Relaxed structures from a DFT study of Si on Hf's site in a stack of monoclinic HfO2(001) between TaC(001) electrodes

They can include metastable forms and reference structures, such as a clean host or a free molecule. Learned potentials proposed many of the starting structures, and made any amorphous part.

A periodic cell (C65Hf59O120SiTa65), relaxed in r2SCAN:
310
Lattice="11.465 0 0 0.1213 11.555 0 0.0955 0.932 28.1631" pbc="T T T"
Ta 11.437 0.387 0.028
C 3.913 3.453 0.01
C 8.385 4.402 0.011
C 1.296 5.264 0.021
Ta 3.447 5.614 0.031
Ta 8.029 6.562 0.049
Ta 5.247 8.47 0.021
Ta 9.834 9.293 0.006
Ta 4.312 1.24 0.078
Ta 8.862 2.227 0.098
C 10.953 2.615 0.054
Ta 1.672 3.045 0.091
Ta 6.158 3.858 0.071
Ta 0.927 7.473 0.058
C 4.936 10.607 0.089
Ta 7.167 11.115 0.099
C 9.349 11.524 0.079
Ta 10.585 4.868 0.21
Ta 5.709 6.122 2.134
C 11.431 0.369 2.235
Ta 2.159 0.804 2.202
C 4.376 1.249 2.234
Ta 6.607 1.72 2.21
C 1.741 3.025 2.23
Ta 3.985 3.469 2.238
C 3.543 5.695 2.201
C 7.95 6.599 2.211
Ta 10.173 7.112 2.247
C 0.921 7.482 2.225
Ta 3.128 7.931 2.211
C 5.346 8.374 2.188
Ta 7.565 8.804 2.18
C 9.761 9.272 2.224
Ta 0.506 9.742 2.23
C 2.714 10.142 2.205
C 7.141 11.037 2.247
C 8.797 2.153 2.27
Ta 10.98 2.519 2.281
C 6.153 3.923 2.256
Ta 8.3 4.397 2.269
C 10.585 4.82 2.253
Ta 1.396 5.25 2.265
Ta 4.904 10.591 2.27
Ta 9.374 11.446 2.256
Ta 4.401 1.224 4.444
Ta 1.752 3.02 4.444
C 3.959 3.455 4.447
C 1.335 5.239 4.447
Ta 3.554 5.698 4.426
C 5.761 6.133 4.429
Ta 7.969 6.574 4.436
Ta 0.913 7.454 4.449
C 3.138 7.904 4.414
Ta 5.372 8.363 4.424
C 7.564 8.802 4.44
Ta 11.454 0.355 4.469
C 2.182 0.796 4.459
C 6.595 1.685 4.471
Ta 8.783 2.139 4.486
C 11.006 2.578 4.489
Ta 6.176 3.902 4.473
C 8.39 4.359 4.473
Ta 10.595 4.812 4.456
C 10.179 7.027 4.459
Ta 9.755 9.239 4.479
C 0.516 9.689 4.452
Ta 2.737 10.117 4.461
C 4.931 10.574 4.457
Ta 7.129 11.039 4.474
C 9.351 11.473 4.489
Ta 1.388 5.157 6.629
C 0.924 7.447 6.639
Ta 3.218 7.867 6.597
C 5.375 8.34 6.649
Ta 4.96 10.554 6.648
C 11.452 0.342 6.702
Ta 2.175 0.826 6.706
C 4.395 1.221 6.688
Ta 6.607 1.689 6.731
C 8.809 2.119 6.719
Ta 11.013 2.499 6.707
C 1.769 2.997 6.675
Ta 3.987 3.461 6.663
C 6.172 3.892 6.68
Ta 8.349 4.352 6.676
C 10.594 4.78 6.701
C 3.567 5.668 6.653
Ta 5.784 6.11 6.722
C 7.967 6.566 6.688
Ta 10.116 7.054 6.666
Ta 7.56 8.794 6.685
C 9.78 9.242 6.719
Ta 0.506 9.742 6.657
C 2.734 10.104 6.692
C 7.156 11.015 6.708
Ta 9.378 11.431 6.724
Ta 0.913 7.395 8.682
C 3.959 3.446 8.846
Ta 6.146 3.869 8.843
Ta 10.616 4.794 8.779
Ta 3.465 5.696 8.846
C 3.137 7.849 8.792
Ta 5.394 8.383 8.848
Ta 2.735 9.964 8.796
Ta 0.03 0.339 8.908
C 2.251 0.785 8.949
Ta 4.353 1.156 8.877
Ta 8.846 2.116 8.886
Ta 1.772 3.071 8.877
C 8.404 4.354 8.901
C 1.339 5.231 8.94
Ta 8.064 6.553 8.895
C 7.59 8.795 8.927
Ta 9.831 9.209 8.882
C 0.569 9.624 8.897
C 4.925 10.523 8.932
Ta 7.174 11.003 8.906
C 6.573 1.68 8.983
C 11.003 2.565 9.049
C 5.766 6.088 8.954
C 10.206 6.981 8.995
C 9.392 11.442 9.026
O 5.377 8.127 10.851
O 0.825 11.784 10.95
O 4.449 1.381 10.951
O 8.377 2.3 10.964
O 1.8 3.01 11.008
O 3.702 5.611 10.954
O 7.771 6.442 11.027
O 7.05 11.206 11.034
O 6.064 3.911 11.172
Hf 5.71 6.068 11.168
O 2.648 8.934 11.2
O 10.504 8.872 11.267
Hf 6.372 1.885 11.393
Hf 2.515 1.119 11.63
Hf 9.823 3.259 11.839
Hf 0.973 8.169 11.792
Si 8.258 10.685 12.046
Hf 9.2 7.313 12.104
Hf 2.466 4.534 12.164
Hf 10.926 11.07 12.17
Hf 4.4 9.147 12.274
O 1.333 6.269 12.402
O 8.077 9.01 12.511
O 3.505 10.989 12.519
O 10.399 1.526 12.561
O 9.961 5.183 12.79
O 3.139 2.683 13.142
O 5.376 7.3 13.181
O 0.78 9.711 13.167
O 7.861 11.773 13.298
O 1.446 0.743 13.45
O 5.751 1.848 13.535
O 8.598 3.091 13.476
O 3.943 5.075 13.549
O 10.826 7.594 13.486
O 5.903 9.931 13.525
O 1.018 4.058 13.712
O 8.089 6.654 13.79
O 3.292 8.666 13.925
O 10.357 11.043 14.156
Hf 0.21 5.867 14.251
Hf 6.973 8.35 14.319
Hf 2.459 10.629 14.314
Hf 9.274 1.334 14.427
Hf 4.747 3.418 14.4
Hf 8.481 4.809 14.6
Hf 1.571 2.346 14.717
Hf 3.981 6.846 14.74
Hf 6.239 11.611 14.673
Hf 10.829 9.2 14.884
O 6.499 4.368 14.98
O 11.05 2.039 15.137
O 1.93 6.514 15.125
O 4.222 11.325 15.104
O 8.8 8.931 15.162
O 10.365 4.913 15.597
O 3.465 2.6 15.75
O 5.857 7.22 15.757
O 1.277 9.524 15.782
O 8.129 11.837 15.812
O 8.778 2.724 16.046
O 6.532 9.71 16.021
O 1.98 12.004 16.026
O 4.282 5.039 16.12
O 11.156 7.343 16.072
O 5.74 1.189 16.441
O 8.143 5.644 16.53
O 1.219 3.396 16.56
O 3.577 7.915 16.563
O 10.46 10.154 16.734
Hf 3.772 0.681 16.944
Hf 10.673 2.998 16.945
Hf 6.165 5.313 16.968
Hf 1.591 7.609 16.967
Hf 8.43 9.918 16.982
Hf 7.517 1.694 17.378
Hf 2.966 4.021 17.415
Hf 9.867 6.329 17.381
Hf 5.303 8.614 17.384
Hf 0.759 10.926 17.409
O 11.104 1.154 17.723
O 4.365 10.422 17.749
O 6.596 3.515 17.781
O 2.062 5.833 17.821
O 8.869 8.068 17.77
O 3.84 2.307 18.339
O 10.758 4.633 18.318
O 6.207 6.906 18.382
O 1.656 9.209 18.394
O 8.529 11.547 18.378
O 9.206 2.563 18.633
O 6.979 9.487 18.645
O 2.423 11.786 18.601
O 11.545 7.181 18.704
O 4.667 4.845 18.772
O 6.436 1.344 19.189
O 1.916 3.696 19.232
O 4.264 8.282 19.22
O 8.824 5.984 19.271
O 11.256 10.641 19.315
Hf 10.082 0.828 19.57
Hf 5.562 3.153 19.634
Hf 1.019 5.503 19.622
Hf 7.881 7.79 19.627
Hf 3.309 10.083 19.587
Hf 2.361 1.845 19.955
Hf 9.313 4.166 19.986
Hf 7.071 11.1 20.026
Hf 4.772 6.51 20.068
Hf 11.616 8.798 20.077
O 0.351 1.582 20.339
O 9.602 8.592 20.352
O 5.061 10.773 20.394
O 7.325 3.754 20.485
O 2.774 6.127 20.481
O 4.241 2.124 20.919
O 11.2 4.428 20.947
O 2.061 9.061 21.047
O 8.947 11.36 20.96
O 6.658 6.72 21.051
O 9.549 2.255 21.226
O 2.754 11.528 21.18
O 7.316 9.223 21.273
O 0.53 6.866 21.35
O 5.126 4.509 21.51
O 1.99 2.823 21.83
O 4.375 7.611 21.827
O 9.002 4.979 21.945
O 6.693 12.199 21.884
O 11.229 9.725 22.003
Hf 11.444 2.493 22.214
Hf 4.68 11.821 22.172
Hf 7.055 4.736 22.341
Hf 2.43 7.195 22.283
Hf 9.181 9.503 22.258
Hf 8.305 1.404 22.603
Hf 3.657 3.483 22.606
Hf 10.787 5.727 22.665
Hf 6.126 8.141 22.732
Hf 1.543 10.538 22.653
O 9.622 7.473 22.761
O 0.56 12.282 23.047
O 3.08 5.423 23.116
O 5.272 10.079 23.154
O 4.517 1.867 23.508
O 7.245 3.034 23.461
O 0.215 4.048 23.538
O 9.114 11.273 23.513
O 6.914 6.323 23.699
O 2.421 8.83 23.721
O 3.219 11.413 23.694
O 9.938 2.14 23.835
O 7.822 8.979 23.887
O 1.01 6.672 24.031
O 4.965 7.885 24.417
O 2.786 3.326 24.545
O 9.803 5.362 24.592
Hf 8.799 7.093 24.599
O 0.609 10.351 24.6
Hf 4.083 9.741 24.782
Hf 10.701 11.798 24.798
Hf 2.235 5.229 25.008
Hf 0.682 8.437 25.137
Hf 3.259 1.437 25.174
O 10.295 8.151 25.252
Hf 10.626 3.528 25.365
Hf 7.662 10.101 25.842
Hf 6.811 2.654 25.911
Hf 5.71 6.622 25.851
O 7.287 12.098 25.943
O 11.393 1.626 25.983
O 6.243 4.695 25.999
O 3.639 6.244 25.994
O 4.804 2.064 26.122
O 8.798 3.086 26.131
O 0.895 4.339 26.123
O 7.598 7.658 26.11
O 5.629 9.729 26.069
O 9.668 10.594 26.073
O 3.168 11.132 26.084
C 2.267 1.773 27.999
C 6.703 2.639 28.13
C 5.785 7.035 28.058
C 10.257 7.982 28.147
C 3.23 8.861 28.067
C 7.658 9.815 28.073
C 0.607 10.66 28.094
Ta 2.786 11.104 28.143

A periodic cell (C65Hf59O120SiTa65), relaxed in r2SCAN:
310
Lattice="11.465 0 0 0.1213 11.555 0 0.0955 0.932 28.1631" pbc="T T T"
Ta 11.379 0.415 0.039
C 10.899 2.645 0.043
C 3.854 3.481 0.009
C 1.239 5.297 0.011
Ta 3.4 5.647 0.042
Ta 5.186 8.504 0.031
Ta 9.783 9.318 0.019
Ta 4.253 1.27 0.08
Ta 8.806 2.264 0.094
Ta 1.619 3.076 0.094
Ta 6.109 3.88 0.077
Ta 7.965 6.587 0.053
Ta 0.877 7.503 0.059
C 4.88 10.638 0.096
Ta 7.121 11.15 0.102
C 9.294 11.553 0.083
Ta 10.526 4.903 0.203
Ta 5.646 6.16 2.133
C 11.369 0.406 2.243
Ta 2.094 0.839 2.211
C 4.313 1.283 2.236
Ta 6.549 1.751 2.208
C 1.679 3.06 2.238
Ta 3.912 3.503 2.244
C 6.093 3.957 2.247
C 10.523 4.856 2.246
C 3.479 5.73 2.202
C 7.889 6.634 2.204
Ta 10.124 7.129 2.241
C 0.862 7.517 2.213
Ta 3.054 7.962 2.217
C 5.283 8.409 2.189
Ta 7.518 8.843 2.19
C 9.702 9.306 2.216
Ta 0.437 9.765 2.239
C 2.65 10.179 2.209
C 7.078 11.069 2.249
C 8.739 2.188 2.27
Ta 10.92 2.571 2.267
Ta 8.255 4.429 2.266
Ta 1.327 5.288 2.272
Ta 4.842 10.626 2.269
Ta 9.311 11.494 2.263
C 3.892 3.498 4.447
Ta 3.498 5.727 4.419
C 5.69 6.17 4.42
Ta 7.89 6.627 4.423
Ta 0.856 7.493 4.448
C 3.071 7.942 4.414
Ta 5.289 8.388 4.427
C 7.494 8.843 4.428
Ta 11.382 0.411 4.481
C 2.11 0.838 4.464
Ta 4.323 1.275 4.455
C 6.527 1.724 4.463
Ta 8.731 2.16 4.496
C 10.943 2.611 4.501
Ta 1.665 3.049 4.454
Ta 6.113 3.954 4.456
C 8.319 4.394 4.458
Ta 10.523 4.834 4.459
C 1.27 5.275 4.455
C 10.112 7.068 4.457
Ta 9.701 9.289 4.458
C 0.446 9.734 4.45
Ta 2.651 10.168 4.473
C 4.861 10.615 4.452
Ta 7.069 11.067 4.473
C 9.284 11.51 4.486
Ta 3.879 3.491 6.65
Ta 1.267 5.247 6.643
C 7.901 6.61 6.636
C 0.854 7.488 6.641
Ta 3.107 7.919 6.601
C 5.292 8.382 6.635
Ta 4.871 10.607 6.643
C 11.378 0.382 6.728
Ta 2.117 0.835 6.724
C 4.315 1.271 6.681
Ta 6.513 1.742 6.712
C 8.73 2.16 6.697
C 1.686 3.044 6.698
C 6.103 3.936 6.656
Ta 8.322 4.394 6.659
C 10.521 4.83 6.682
C 3.484 5.708 6.656
Ta 5.728 6.143 6.708
Ta 10.065 7.06 6.697
Ta 7.496 8.837 6.655
C 9.707 9.282 6.702
Ta 0.436 9.726 6.659
C 2.656 10.15 6.688
C 7.075 11.058 6.702
Ta 9.3 11.484 6.713
Ta 10.937 2.601 6.776
Ta 8.7 2.115 8.846
C 3.881 3.497 8.839
Ta 6.088 3.921 8.814
C 8.302 4.401 8.849
Ta 7.884 6.601 8.816
Ta 0.904 7.453 8.8
C 3.055 7.882 8.806
Ta 5.3 8.425 8.808
Ta 2.678 10.029 8.799
Ta 11.436 0.39 8.925
Ta 4.293 1.226 8.857
Ta 1.71 3.111 8.896
Ta 10.503 4.78 8.851
C 1.286 5.254 8.898
Ta 3.449 5.726 8.86
C 5.698 6.14 8.926
C 10.076 7.037 8.918
C 7.499 8.861 8.873
Ta 9.725 9.354 8.899
C 0.482 9.689 8.854
C 4.854 10.57 8.921
Ta 7.055 11.02 8.875
C 2.166 0.826 8.993
C 6.487 1.732 8.981
C 9.293 11.48 9.046
C 10.902 2.597 9.156
O 0.563 7.333 10.807
O 5.418 8.167 10.847
O 4.348 1.486 10.94
O 8.338 2.338 10.959
O 3.726 5.653 10.966
O 7.874 6.623 11.007
O 0.741 11.649 10.991
O 1.736 3 11.077
O 6.053 3.974 11.127
Hf 5.83 6.094 11.07
Hf 9.926 7.004 11.084
O 10.047 9.085 11.075
O 6.787 11.316 11.052
O 10.412 4.995 11.155
O 2.868 9.081 11.158
Hf 6.315 1.944 11.326
Hf 2.432 1.075 11.547
Hf 10.078 3.015 11.467
Hf 10.695 10.817 12.009
Hf 2.611 4.5 12.206
Hf 4.56 9.257 12.238
Si 7.842 10.814 12.219
Hf 1.558 8.111 12.252
O 10.347 1.288 12.466
O 3.658 11.07 12.587
O 1.87 6.244 12.903
O 0.733 9.752 13.148
O 7.678 0.649 13.209
O 3.161 2.767 13.217
O 5.422 7.531 13.295
O 6.644 9.941 13.261
O 9.153 3.342 13.401
O 11.051 7.43 13.446
O 1.536 0.774 13.464
O 5.645 1.838 13.584
O 4.199 5.086 13.555
O 0.957 4.041 13.699
O 3.202 8.631 13.75
O 8.113 6.394 13.925
O 10.222 10.917 14.044
Hf 9.403 1.344 14.293
Hf 2.506 10.685 14.309
Hf 7.113 8.043 14.412
Hf 4.774 3.392 14.484
Hf 0.416 5.873 14.45
Hf 1.609 2.38 14.709
Hf 4.034 6.814 14.748
Hf 6.316 11.675 14.682
Hf 8.465 4.646 14.786
Hf 10.88 9.137 14.821
O 8.881 8.81 15.109
O 4.341 11.172 15.128
O 11.125 1.954 15.168
O 6.536 4.2 15.155
O 2.066 6.436 15.364
O 10.408 4.92 15.65
O 1.325 9.508 15.748
O 8.161 11.801 15.744
O 3.469 2.566 15.805
O 5.92 7.094 15.799
O 8.82 2.701 16.002
O 6.586 9.6 15.976
O 2.067 11.97 16.023
O 11.26 7.328 16.118
O 4.303 5.027 16.163
O 5.786 1.192 16.418
O 1.237 3.468 16.539
O 3.652 7.991 16.504
O 8.174 5.561 16.699
O 10.5 10.154 16.654
Hf 10.713 2.989 16.942
Hf 8.476 9.897 16.932
Hf 3.818 0.655 16.961
Hf 6.172 5.26 17.073
Hf 1.67 7.625 17.052
Hf 7.575 1.667 17.368
Hf 9.917 6.314 17.419
Hf 5.357 8.613 17.404
Hf 0.785 10.912 17.386
Hf 2.984 4.012 17.452
O 11.174 1.157 17.732
O 6.642 3.457 17.835
O 8.914 8.064 17.762
O 4.45 10.427 17.792
O 2.161 5.859 17.923
O 10.802 4.614 18.347
O 8.574 11.525 18.328
O 3.874 2.288 18.354
O 6.235 6.906 18.421
O 1.697 9.236 18.401
O 9.241 2.547 18.612
O 7.025 9.48 18.632
O 2.466 11.773 18.598
O 0.133 7.178 18.738
O 4.73 4.82 18.797
O 6.468 1.304 19.171
O 1.928 3.674 19.238
O 4.259 8.257 19.209
O 8.896 6 19.324
O 11.262 10.62 19.274
Hf 10.119 0.819 19.567
Hf 7.915 7.785 19.64
Hf 3.344 10.08 19.609
Hf 5.606 3.114 19.664
Hf 1.055 5.497 19.67
Hf 2.386 1.826 19.97
Hf 9.348 4.156 20.003
Hf 7.1 11.081 20.022
Hf 4.796 6.505 20.099
Hf 0.171 8.804 20.098
O 0.379 1.549 20.36
O 9.629 8.591 20.363
O 5.094 10.748 20.42
O 7.36 3.736 20.503
O 2.81 6.086 20.538
O 4.263 2.111 20.932
O 8.969 11.356 20.931
O 11.225 4.42 20.972
O 6.681 6.722 21.061
O 2.08 9.061 21.054
O 9.581 2.252 21.219
O 2.781 11.524 21.186
O 7.34 9.22 21.271
O 0.558 6.863 21.377
O 5.154 4.505 21.524
O 2.01 2.831 21.831
O 4.393 7.629 21.827
O 6.716 12.204 21.874
O 9.025 4.973 21.955
O 11.244 9.748 21.992
Hf 11.464 2.497 22.234
Hf 4.708 11.821 22.188
Hf 2.453 7.191 22.314
Hf 9.194 9.506 22.268
Hf 7.076 4.747 22.357
Hf 8.319 1.425 22.599
Hf 3.674 3.489 22.621
Hf 10.796 5.732 22.694
Hf 1.552 10.546 22.667
O 9.634 7.482 22.777
Hf 6.142 8.153 22.752
O 3.115 5.432 23.147
O 0.593 12.299 23.075
O 5.292 10.09 23.174
O 4.529 1.87 23.519
O 7.254 3.041 23.454
O 9.134 11.287 23.485
O 0.22 4.051 23.559
O 6.927 6.336 23.699
O 2.42 8.838 23.727
O 3.232 11.416 23.694
O 9.941 2.148 23.837
O 7.83 8.992 23.886
O 1.02 6.668 24.047
O 4.959 7.897 24.413
O 2.777 3.325 24.535
O 9.804 5.378 24.603
Hf 8.795 7.112 24.623
O 0.594 10.351 24.596
Hf 4.071 9.754 24.792
Hf 10.69 11.799 24.809
Hf 2.23 5.224 25.025
Hf 0.682 8.44 25.146
Hf 3.238 1.439 25.174
O 10.296 8.163 25.265
Hf 10.609 3.532 25.393
Hf 6.774 2.67 25.924
Hf 5.678 6.64 25.867
Hf 7.625 10.119 25.868
O 7.242 12.116 25.942
O 11.363 1.634 25.994
O 6.196 4.713 25.991
O 3.603 6.286 25.998
O 4.764 2.084 26.131
O 8.763 3.103 26.123
O 0.897 4.321 26.133
O 7.563 7.691 26.103
O 5.591 9.747 26.081
O 9.631 10.615 26.067
O 3.124 11.144 26.081
C 2.215 1.8 28.01
C 6.651 2.666 28.133
C 5.734 7.066 28.058
C 10.198 8.015 28.146
C 3.177 8.896 28.068
C 7.606 9.844 28.076
C 0.555 10.692 28.094
Ta 2.721 11.133 28.147
C 8.427 5.363 28.159

A periodic cell (C65Hf59O120SiTa65), relaxed in r2SCAN:
310
Lattice="11.465 0 0 0.1213 11.555 0 0.0955 0.932 28.1631" pbc="T T T"
Ta 11.381 0.413 0.047
C 3.86 3.48 0.025
C 8.337 4.431 0.009
C 1.244 5.294 0.025
C 10.107 7.081 -0.003
Ta 5.19 8.498 0.039
Ta 9.786 9.319 0.024
Ta 4.257 1.273 0.092
Ta 8.813 2.262 0.108
C 10.906 2.643 0.06
Ta 1.622 3.073 0.108
Ta 6.115 3.884 0.092
Ta 3.405 5.641 0.053
Ta 7.969 6.584 0.062
Ta 0.884 7.506 0.069
C 4.883 10.636 0.107
Ta 7.122 11.144 0.116
C 9.299 11.551 0.093
Ta 10.532 4.902 0.217
Ta 2.104 0.833 2.232
Ta 6.556 1.746 2.221
C 3.484 5.728 2.216
Ta 5.651 6.157 2.152
C 7.894 6.633 2.213
C 0.867 7.517 2.224
Ta 3.061 7.965 2.229
C 5.287 8.406 2.201
Ta 7.519 8.843 2.2
C 9.708 9.305 2.223
C 2.657 10.177 2.221
C 11.375 0.407 2.253
C 4.319 1.28 2.255
C 8.745 2.186 2.284
Ta 10.925 2.572 2.283
C 1.685 3.058 2.252
Ta 3.918 3.499 2.26
C 6.099 3.952 2.261
Ta 8.263 4.425 2.283
C 10.528 4.855 2.261
Ta 1.332 5.291 2.285
Ta 10.128 7.129 2.254
Ta 0.445 9.764 2.253
Ta 4.848 10.625 2.281
C 7.082 11.069 2.269
Ta 9.315 11.495 2.274
Ta 3.504 5.718 4.435
C 5.695 6.166 4.432
Ta 7.897 6.626 4.438
C 3.076 7.939 4.426
Ta 5.296 8.387 4.443
C 7.5 8.841 4.443
Ta 11.389 0.41 4.499
C 2.121 0.837 4.483
Ta 4.338 1.275 4.476
C 6.535 1.721 4.493
Ta 8.734 2.159 4.509
C 10.95 2.612 4.516
Ta 1.673 3.048 4.473
C 3.899 3.492 4.468
Ta 6.119 3.948 4.471
C 8.325 4.393 4.473
Ta 10.529 4.834 4.471
C 1.275 5.273 4.469
C 10.118 7.068 4.471
Ta 0.861 7.492 4.461
Ta 9.705 9.291 4.471
C 0.453 9.733 4.459
Ta 2.662 10.169 4.489
C 4.869 10.613 4.476
Ta 7.077 11.065 4.478
C 9.291 11.511 4.502
C 7.904 6.61 6.646
Ta 3.113 7.918 6.611
C 5.298 8.381 6.646
C 11.39 0.385 6.735
Ta 2.146 0.838 6.739
C 4.332 1.264 6.721
C 8.74 2.159 6.718
C 1.697 3.045 6.716
Ta 3.889 3.484 6.677
C 6.109 3.931 6.676
Ta 8.325 4.385 6.669
C 10.524 4.834 6.699
Ta 1.271 5.251 6.659
C 3.489 5.703 6.668
Ta 5.728 6.154 6.712
Ta 10.065 7.063 6.71
C 0.857 7.489 6.656
Ta 7.5 8.849 6.677
C 9.714 9.286 6.706
Ta 0.443 9.719 6.661
C 2.667 10.15 6.705
Ta 4.894 10.602 6.68
C 7.088 11.052 6.736
Ta 9.297 11.486 6.733
Ta 6.526 1.71 6.767
Ta 10.948 2.611 6.792
Ta 6.095 3.888 8.837
Ta 7.868 6.601 8.82
Ta 0.904 7.455 8.812
C 3.057 7.873 8.808
Ta 5.294 8.426 8.818
Ta 2.67 10.018 8.821
Ta 11.448 0.39 8.908
Ta 4.312 1.192 8.915
Ta 8.727 2.133 8.872
Ta 1.713 3.121 8.912
C 3.889 3.485 8.871
C 8.307 4.401 8.855
Ta 10.492 4.819 8.87
C 1.285 5.265 8.918
Ta 3.456 5.729 8.867
C 5.696 6.122 8.932
C 10.057 7.056 8.948
C 7.506 8.835 8.883
Ta 9.755 9.351 8.9
C 0.486 9.701 8.857
C 2.187 0.836 8.998
C 4.873 10.558 8.988
Ta 7.117 11.006 8.953
C 6.519 1.7 9.052
C 9.321 11.489 9.056
C 10.913 2.617 9.164
O 0.47 7.379 10.805
O 5.364 8.136 10.841
O 4.426 1.428 11.013
O 8.392 2.401 10.971
O 3.722 5.641 10.979
O 7.843 6.595 10.987
O 0.833 11.647 10.988
O 1.677 3.018 11.096
O 6.063 3.977 11.138
Hf 5.809 6.114 11.086
Hf 9.853 7.069 11.146
O 2.733 9.021 11.098
O 10.002 9.233 11.084
O 10.361 5.049 11.181
Hf 6.39 2.027 11.384
Hf 10.157 3.044 11.454
Hf 2.471 1.098 11.601
Si 7.33 10.534 11.995
Hf 10.835 10.855 12.005
Hf 2.608 4.476 12.204
Hf 4.407 9.194 12.209
Hf 1.487 8.068 12.274
O 10.358 1.27 12.422
O 3.374 10.989 12.519
O 7.883 9.145 12.725
O 1.776 6.177 12.843
O 5.852 10.498 12.889
O 7.837 11.898 12.93
O 3.185 2.711 13.202
O 0.733 9.757 13.151
O 5.434 7.53 13.276
O 9.13 3.267 13.39
O 11.039 7.439 13.44
O 1.455 0.795 13.482
O 5.839 1.934 13.567
O 4.18 5.073 13.557
O 0.948 4.008 13.711
O 3.142 8.565 13.741
O 8.226 6.278 13.815
O 10.174 10.869 13.985
Hf 9.372 1.293 14.234
Hf 7.297 7.958 14.224
Hf 2.443 10.694 14.309
Hf 4.778 3.401 14.494
Hf 0.412 5.856 14.45
Hf 6.28 11.664 14.589
Hf 1.574 2.368 14.729
Hf 8.483 4.574 14.787
Hf 4.09 6.824 14.752
Hf 10.856 9.134 14.824
O 6.532 4.226 15.143
O 4.283 11.248 15.066
O 11.067 1.914 15.155
O 8.931 8.659 15.242
O 2.078 6.423 15.327
O 10.414 4.887 15.638
O 8.136 11.828 15.636
O 1.294 9.503 15.741
O 3.446 2.58 15.792
O 5.94 7.097 15.777
O 6.592 9.651 15.823
O 8.796 2.697 15.992
O 2.031 11.98 16.03
O 11.277 7.301 16.111
O 4.308 5.014 16.153
O 5.757 1.215 16.361
O 3.651 8.007 16.472
O 1.211 3.442 16.553
O 10.474 10.201 16.617
O 8.184 5.577 16.668
Hf 3.808 0.663 16.934
Hf 10.683 2.978 16.938
Hf 8.452 9.886 16.889
Hf 1.679 7.615 17.029
Hf 6.179 5.288 17.052
Hf 7.532 1.669 17.32
Hf 5.384 8.622 17.324
Hf 2.974 4.008 17.441
Hf 9.909 6.326 17.413
Hf 0.767 10.911 17.382
O 11.172 1.16 17.736
O 4.45 10.43 17.736
O 6.638 3.469 17.818
O 8.938 8.091 17.8
O 2.155 5.855 17.905
O 3.863 2.292 18.339
O 10.786 4.619 18.337
O 8.551 11.539 18.275
O 6.243 6.924 18.399
O 1.689 9.231 18.38
O 9.231 2.55 18.6
O 7.009 9.491 18.571
O 2.466 11.766 18.589
O 0.132 7.175 18.735
O 4.727 4.833 18.787
O 6.445 1.306 19.139
O 1.925 3.676 19.235
O 4.264 8.261 19.154
O 8.878 6 19.312
O 11.239 10.611 19.255
Hf 10.105 0.823 19.548
Hf 5.6 3.124 19.646
Hf 7.91 7.793 19.626
Hf 3.347 10.071 19.575
Hf 1.049 5.497 19.661
Hf 2.379 1.821 19.959
Hf 9.341 4.159 19.99
Hf 7.09 11.09 19.985
Hf 4.79 6.525 20.07
Hf 0.166 8.803 20.086
O 0.37 1.537 20.356
O 9.627 8.577 20.374
O 5.089 10.745 20.395
O 7.355 3.731 20.494
O 2.807 6.1 20.52
O 4.257 2.111 20.917
O 8.955 11.352 20.899
O 11.219 4.419 20.962
O 2.076 9.062 21.034
O 6.67 6.721 21.05
O 9.574 2.251 21.21
O 7.33 9.223 21.246
O 2.782 11.52 21.176
O 0.557 6.86 21.375
O 5.15 4.498 21.518
O 2.004 2.827 21.822
O 4.388 7.645 21.805
O 6.71 12.209 21.845
O 9.019 4.982 21.943
O 11.239 9.757 21.98
Hf 11.46 2.494 22.225
Hf 4.704 11.817 22.169
Hf 7.068 4.749 22.345
Hf 2.452 7.193 22.303
Hf 9.188 9.508 22.253
Hf 8.307 1.432 22.584
Hf 3.671 3.485 22.608
Hf 10.79 5.731 22.687
Hf 6.138 8.152 22.74
Hf 1.55 10.546 22.655
O 9.643 7.49 22.785
O 3.109 5.43 23.137
O 0.596 12.302 23.077
O 5.292 10.09 23.166
O 7.252 3.042 23.445
O 4.53 1.866 23.508
O 9.13 11.294 23.469
O 0.218 4.051 23.553
O 6.923 6.337 23.694
O 2.417 8.841 23.716
O 3.233 11.413 23.687
O 9.939 2.149 23.831
O 7.827 8.993 23.878
O 1.02 6.669 24.048
O 4.955 7.892 24.405
O 2.777 3.322 24.53
O 9.797 5.374 24.597
Hf 8.793 7.112 24.619
O 0.583 10.345 24.587
Hf 4.071 9.753 24.783
Hf 10.685 11.801 24.8
Hf 2.228 5.221 25.019
Hf 0.678 8.438 25.145
Hf 3.25 1.438 25.161
O 10.296 8.146 25.289
Hf 10.608 3.531 25.384
Hf 6.777 2.669 25.942
Hf 5.677 6.642 25.869
Hf 7.622 10.117 25.876
O 11.352 1.631 26.001
O 6.202 4.717 26.006
O 3.603 6.275 26.003
O 7.24 12.115 25.958
O 4.764 2.088 26.138
O 8.767 3.104 26.133
O 0.893 4.325 26.133
O 7.564 7.69 26.107
O 5.587 9.736 26.084
O 9.629 10.616 26.067
O 3.131 11.149 26.083
C 2.218 1.8 28.032
C 6.654 2.668 28.146
C 5.738 7.064 28.068
C 3.18 8.895 28.08
C 7.61 9.843 28.084
C 0.559 10.692 28.105
Ta 2.73 11.135 28.156
